* amorphous gallium zinc oxide with an atomic Ga:Zn ratio of 1:2, Zn atom (bonded to 4 O; 2.99 Å from the defect) at an O vacancy holding two H (charge 0; as two H on metals; the missing O was bonded to 1 Ga and 3 Zn; nearest metals Ga at 1.8 Å, Zn at 2.1 Å, Zn at 2.2 Å, Zn at 3.1 Å and Zn at 3.2 Å): DFT (r2SCAN) (remark: such values missed their lab check; a learned potential made the glass; includes a lasting rearrangement of the glass) ⁶⁷Zn C_Q 28.1 MHz, quadrupolar asymmetry 0.36
* gas-phase addition MoO2Br2 + SiCl(CH3)3 → MoO(Si(CH3)3(O))Br2Cl: transition-state theory with Eckart tunneling on r²SCAN-D4//ωB97X-D3(BJ) (remark: not checked against measurements; may be far slower at low pressure) base-10 logarithm of the limiting high-pressure rate constant k∞ in cm³ molecule⁻¹ s⁻¹ at 100 °C -27.3, base-10 logarithm of the limiting high-pressure rate constant k∞ in cm³ molecule⁻¹ s⁻¹ at 200 °C -24.8, base-10 logarithm of the limiting high-pressure rate constant k∞ in cm³ molecule⁻¹ s⁻¹ at 300 °C -23.2, base-10 logarithm of the limiting high-pressure rate constant k∞ in cm³ molecule⁻¹ s⁻¹ at 400 °C -22.1
* β-Si3N4(0001) with NH2 and NH coverages of 6.0 and 6.0 nm⁻², etch step (*N)2(*NH)Si(OH) + H2O(g) + NH3(g) → (*N)(*NH)Si(OH)2 + *NH + NH3(g) (H2O breaking the Si-N back bond (to *N), with NH3 as the proton's relay), 1.50 nm² cell: transition-state theory on r²SCAN+rVV10 (remark: this method missed its lab check on barriers) common logarithm of the rate coefficient in s⁻¹ for crossing the barrier from the adsorbed state at 25 °C -27.0, common logarithm of the rate coefficient in s⁻¹ for crossing the barrier from the adsorbed state at 250 °C -10.5, common logarithm of the rate coefficient in s⁻¹ for crossing the barrier from the adsorbed state at 600 °C -1.7
* [Mn(H2PO4)2(H2O)4](aq), octahedral, sextet, ligand bound by 2 phosphoryl O, protonated at phosphoryl O ×4; ligand, in any protonation state: phosphate: ωB97M-V/SMD//B3LYP-D4 with no outer waters HOMO energy -9.373 eV, ε_LUMO (orbital may be diffuse) 0.498 eV, continuum solvation energy -218.4 kJ/mol, net dipole moment 13.96 D
* surface-bound SiHBr3 on silicon-terminated Mo5Si3(110): optB88-vdW//rev-vdW-DF2 (remark: the same calculation in rev-vdW-DF2 missed its lab check on binding energies) ΔG_ads (harmonic approximation, 200 °C, 10 Pa) 0.63 eV, ΔG_ads (harmonic approximation, 300 °C, 10 Pa) 0.88 eV, ΔG_ads (harmonic approximation, 400 °C, 10 Pa) 1.13 eV
* glassy Zr2Al2O7, one H2 molecule, at one cell's bottleneck, in a ring of 3 Al, 2 Zr and 5 O atoms, centred 1.17 Å from the nearest atom of the undisturbed glass, closest contact H to O 1.74 Å: r²SCAN+rVV10 (remark: a learned potential made the glass; bonds of the glass change; for the intact gas, which may also react with the glass; a lower path may be missing) jump length across the barrier 4.6 Å, largest shift in position of a glass atom from before to after the hop 0.2 Å, single-hop migration barrier from the shallower site (coarser settings) 1.58 eV, energy barrier for that single jump from its lower-energy side at coarser settings 1.91 eV
* hexagonal BN, vacancy on the boron sublattice (V_B), net spin 1 μB at charge -2 and 0 μB at charge -3, in a metastable form at charge -2: HISS (remark: an unsure charge correction) ΔQ (-2/-3) 4.72 amu^½ Å, peak atomic displacement for the -2/-3 charge-state pair 0.84 Å
* the gas-phase dissociative ionization e⁻ + HNMe2 → NMe2⁺ (rearranged) + H + 2 e⁻, parent molecule: dimethylamine: ωB97M-V//ωB97X-D3(BJ) 0 K thermochemical limit for the reaction 9.68 eV
* α-quartz SiO2(0001) with 9.7 F per nm², O atom (bonded to H and C, and to Si of the surface; donating an H bond to F) of intact adsorbed MeOH, coverage 0.70 per nm²: r²SCAN on r²SCAN+rVV10 geometries ground-state partial charge on O from Bader analysis -1.23 e, Bader atomic charge q(O) in the core-hole final state, hole charge counted -0.77 e, change in adsorbate Bader electron population from the ground state to the core-hole state (overestimates electron transfer) 0.12
* Ge, sulfur–silicon complex (S_Ge–Si_Ge), at the measured lattice, charge +1, spin 1/2, about Cs symmetry, nucleus: Ge with 4 Ge at 2.44 to 2.45 Å, 3.92 Å from the atom with the most spin, mean of 2 alike: r²SCAN on HSE06 geometries (remark: the isotropic part lacks core polarization) isotropic component of the germanium-73 hyperfine tensor -18.0 MHz, b(⁷³Ge) (hyperfine tensor with A∥ = a + 2b) -1.47 MHz
* Ru(0001) surface with a (2×2) overlayer of O in hcp hollows at 0.25 ML coverage, band of the Ru-O stretch of O bonded to three Ru and Ti (the higher in wavenumber of 2 such; one mode per cell) at the reacting site after the step Ti(NMe2)4 → Ti(NMe2)3* + NMe2*, 1.0 nm² cell: rev-vdW-DF2 (remark: not checked against measurements; the product may have lower forms) per-cell infrared absorption intensity for light polarized normal to the surface 0.0 km/mol
* amorphous indium gallium zinc oxide with an atomic ratio of In:Ga:Zn = 2:3:1, In atom (neighbours O at 2.10, 2.13, 2.16, 2.21, 2.23 and 2.36 Å; nearest metal Ga at 3.03 Å; 4.51 Å from the defect) at an O vacancy with one H 3.0 Å away (charge 0; as H on metal; the missing O was bonded to 2 Ga and 1 Zn; the metals nearest to the vacant site are Zn at 2.1 Å, In at 2.1 Å, In at 2.5 Å, Ga at 3.2 Å and Ga at 3.6 Å): DFT (r2SCAN) (remark: not checked against measurements; a learned potential made the glass; this method's Ga and In couplings were 30 to 70% too small in two measured radicals; the isotropic part lacks core polarization; this form is never the stable one in HSE06) ¹¹⁵In Fermi contact hyperfine coupling 89.7 MHz, smallest-magnitude principal value of the ¹¹⁵In hyperfine tensor 88.1 MHz, ¹¹⁵In A-tensor principal value (middle by absolute value) 88.7 MHz, largest-magnitude principal value of the ¹¹⁵In hyperfine tensor 92.2 MHz
* freestanding (101)-oriented tetragonal Hf0.5Zr0.5O2 (P42/nmc) thin film with a thickness of 6 cation layers, indexed on a 3.6 × 3.6 × 5.2 Å cell, Hf and Zr in alternate planes, bare, doped with 2 Sc for Hf and 1 O vacancy per 45 Å² cell, dopants in the outermost cation layer: r²SCAN+rVV10 (remark: not checked against measurements; the doped film is only metastable; the k-mesh can miss a band edge) ionization energy (IE) on the side nearer the dopant atoms 6.66 eV, VBM depth below the far-side vacuum level 6.90 eV, surface electron affinity on the side of the slab closer to the dopants 2.52 eV, EA (far face) 2.76 eV, computed bandgap (counting any surface states) 4.14 eV
* Si52N56H16 supercell representing Si-rich amorphous SiN:H with 13 at% H, one NH3 molecule, at one cell's lowest site, centred 2.41 Å from the nearest atom of the undisturbed glass, closest contact H to H 2.11 Å: rev-vdW-DF2 on r²SCAN+rVV10 geometries (remark: not checked against measurements; the glass is a bond-switching model; for the intact gas, which may also react with the glass) dissolution energy (referenced to the free gas, negative if favorable) -0.41 eV
* O-covered cubic TaN(100) at a coverage of 15.6 O atoms/nm², starting from the clean surface, removal of one surface atom as TaO2(g), 0.77 nm² cell: r²SCAN+rVV10 (remark: not checked against measurements; a rebuilt layer, which a real surface needn't reach; an upper bound; r2SCAN+rVV10's magnetism here may be an artefact; the slab may be too thin; the starting surface has a lower form) lowest-energy removal cost among the sites examined, any ligands taken off the surface 8.56 eV
* bare Al(111), ordered monolayer of the carboxylic acid C7HF5O2 (R-COOH → RCOO* + ½ H2, R = pentafluorophenyl), 2.9 molecules per nm², 1 per cell: rev-vdW-DF2 average number of bonds between adsorbate and surface, Nb 2 per molecule, mean bond length between adsorbate O and surface Al 1.91 Å
* Al(CH3)2Cl on EtCp-precovered (3.0 nm⁻²) Al/Ni-terminated NiAl(110), 1.64 nm² cell: rev-vdW-DF2 (remark: it may split as it lands) d(Al–C) in the adsorbate 1.97 Å, d(Al–Cl) in the adsorbate 2.22 Å
* ZrB2 [P6/mmm], oxygen at an interstitial site (O_i), another low site, O next to 1 B, 1.29 Å from the nearest ideal B site: RPBE on rescaled r²SCAN geometries (remark: not checked against measurements) E − E_ref (no ZPE, ref. = most stable site in r2SCAN, with O adjacent to 2 B) 0.13 eV
* amorphous In-Zn oxide (In:Zn = 1:3), O atom (bonded to 2 In and 2 Zn; to 1 In and 3 Zn without the defect; 2.81 Å from the defect) at an O vacancy holding one H (charge -1; as H on metal; the missing O was bonded to 1 In and 3 Zn; nearest metals Zn at 1.9 Å, Zn at 2.1 Å, Zn at 2.1 Å, In at 2.2 Å and Zn at 3.1 Å): DFT (r2SCAN) (remark: not checked against measurements; a learned potential made the glass; it may ionize in a larger cell; metals trap two of the electrons, and in HSE06 such forms are almost never as stable as charge +1; without the cell's charged background, about 0.2 eV higher per unit of positive charge; with the core hole its sign may differ) O 1s binding energy shift in the initial-state approximation, relative to the O mean in the pristine film -0.50 eV, initial-state chemical shift of the O 1s XPS binding energy from the same atom's defect-free value 0.03 eV
* glassy As2Se3, reaction As-As + HF → As-F + H-As of one molecule with one As-As bond, at one 2.57 Å bond picked for a low product, with the attacked As bonded to 2 Se and 1 As, and the leaving As to 2 Se and 1 As at angles of 97° and 98° to the bond: PBE0-D3(BJ) on r²SCAN+rVV10 geometries (remark: barely checked against measurements; a learned potential made the glass; other bonds change too; probably about 0.2 eV too low, to judge by coupled cluster on molecules; a higher saddle may lie on the way) reaction barrier measured from the free molecule and the empty glass 1.61 eV, activation energy relative to the molecule's lowest-energy state next to the bond 1.88 eV
* amorphous gallium zinc oxide with an atomic Ga:Zn ratio of 2:1, O vacancy (charge +1; the missing O was bonded to 2 Ga and 1 Zn; nearest metals Ga at 1.7 Å, Ga at 1.7 Å, Zn at 2.1 Å, Zn at 3.6 Å and Zn at 3.8 Å): HSE06 on r²SCAN geometries (remark: not checked against measurements; a learned potential made the glass; this form is never the stable one in HSE06) rms EPR linewidth ΔB_rms (whole pattern, In, Ga and H hyperfine structure) 50.8 mT, rms EPR linewidth ΔB_rms (whole pattern, In, Ga and H hyperfine structure, top-contributing nucleus left out) 13.6 mT, normalized participation ratio of the spin density (~170-atom cell) 0.048
* tetragonal P42/nmc ZrO2 co-doped with V on 3.12% of cation sites and N on 1.56% of anion sites, stress-free, one quasi-random Zr31VO63N cell: r²SCAN+rVV10 mean Z* of V 4.75 e, mean Z* of Zr 5.48 e, mean Z* of O -2.73 e, mean Z* of N -2.72 e
* GaF3(01-12) surface at a six-coordinate site, reaction Ga* + 3 F* + 3 Si(CH3)3(OCH3)(g) → Ga vacancy + Ga(OCH3)3(g) + 3 SiF(CH3)3(g) at a top Ga atom (originally bonded to 6 F), 2.01 nm² cell: HSE06-D3(BJ)//r²SCAN+rVV10 (remark: r2SCAN+rVV10 missed its lab check on which materials etch) overall reaction energy per atom removed 3.36 eV
* CoSi [P213], free-standing 1.75 nm thick (100) film, 32 atomic layers, both faces Co/Si-terminated and cut 0.87 Å above the next Co/Si layer, with 5.2 F atoms/nm² adsorbed in an ordered layer on the top face, 300 K, current along the more conductive in-plane <100> axis: PBEsol on rescaled r²SCAN geometries (remark: not checked against measurements; functionals differ widely on its moments) width-normalised ballistic conductance for a chemical potential shift of -0.2 eV 5.73 G₀/nm, width-normalised ballistic conductance for a chemical potential shift of -0.1 eV 4.34 G₀/nm, width-normalised ballistic conductance for a chemical potential shift of +0.1 eV 4.44 G₀/nm, width-normalised ballistic conductance for a chemical potential shift of +0.2 eV 4.40 G₀/nm
* vacant Ge site near the boundary between HfO2 and a Ge(001) substrate, 1.8 Å into the Ge from interface 1, the upper (001) face of Ge against HfO2, at a site bonded to 4 Ge: DFT (r2SCAN) (remark: one site in one model; one charge is only metastable; the defect moves or rebonds away from this site; includes a wider rearrangement of the stack; not converged with the cell's size; the same calculation in HSE06 missed its lab check) (+2/+1) charge transition level above the Ge VBM 0.75 eV, (+2/-2) charge transition level above the Ge VBM 0.58 eV
* MgO [Fm-3m], B on Mg's site next to Sc on Mg's site, charge -1, spin 1/2, about Cs symmetry, nucleus: O with 5 Mg at 2.05 to 2.21 Å and 1 Sc at 2.13 Å, 2.96 Å from the atom with the most spin: hybrid DFT (HSE06) oxygen-17 hyperfine interaction tensor eigenvalue closest to zero -12.5 MHz, intermediate-magnitude principal value of the ¹⁷O hyperfine tensor -12.6 MHz, oxygen-17 hyperfine interaction tensor eigenvalue farthest from zero -25.5 MHz, core correction A1c to the ¹⁷O Fermi-contact hyperfine coupling 2.88 MHz
* Si2N2O [Cmc21], manganese dopant on a silicon site (Mn_Si), charge -2, spin 5/2, about C1 symmetry, nucleus: Si with 1 O at 1.64 Å and 3 N at 1.64 to 1.75 Å, 3.0 Å from the atom with the most spin: r²SCAN on HSE06 geometries N↑ − N↓ in the atom's Voronoi cell 0.014 electrons
* Re adatom on Ni(100): r²SCAN+rVV10 (remark: this method missed its lab check on metal adatoms; the adatom is metastable, as it's lower once it enters or rearranges the surface) E_ads (vs. isolated atom, negative = bound) -5.140 eV
* heavily doped CdTe (F-43m) with 6.25% substitution of Cd by Li ([Li] = 9.0×10²⁰ cm⁻³), periodic array of neutral dopants, at the undoped r2SCAN+rVV10 lattice, no spin-orbit coupling: HSE06 on r²SCAN geometries (remark: not checked against measurements) rms hole–defect scattering matrix element of the dopant multiplied by supercell volume Ω, for q = 0.68 Å⁻¹ at 0.19 eV from the valence band maximum 22 eV Å³
* InGaZnO4 (R3m) with La on 6.25% of the Zn sites (7.7×10²⁰ cm⁻³), crystal with Ga and Zn in separate layers, periodic array of neutral dopants, at the undoped r2SCAN lattice, no spin-orbit coupling: TASK on r²SCAN geometries (remark: the same calculation in HSE06 missed its lab check) conductivity effective mass along c (pristine host, rigid-band model, same electron density) 0.414 m₀, m*_opt ⊥ c (undoped host, rigid bands, same n) 0.396 m₀
* single H-for-Si substitution 2.3 Å deep in the Mo/Si-terminated (110) slab of tetragonal MoSi2, H sits at the side of the vacancy, whose formation is included: rev-vdW-DF2 (remark: this method missed its lab check on pure metals) substitutional formation energy of H on the Si site relative to ½ H2(g) and bulk Si 2.61 eV, E_seg (vs. equivalent site 4.5 Å deep, negative when this site is preferred) 0.34 eV
* an O vacancy near the interface of Al2O3 on Ga-terminated GaAs(001), 5.9 Å into the amorphous Al2O3 from interface 2, the lower cation-terminated (001) face of GaAs against Al2O3, at a site bonded to 3 Al: hybrid DFT (HSE06) (remark: one site in one model; one charge is only metastable; includes a wider rearrangement of the stack; a lower structure may be missing; this method missed its lab check) ε(+2/+1) − E_VBM, GaAs 2.28 eV, conduction band minimum of GaAs minus the (+2/+1) charge transition level -1.03 eV, (+2/+1) charge transition level above the VBM of amorphous Al2O3 5.01 eV, EC − Et (+2/+1, a-Al2O3) 0.43 eV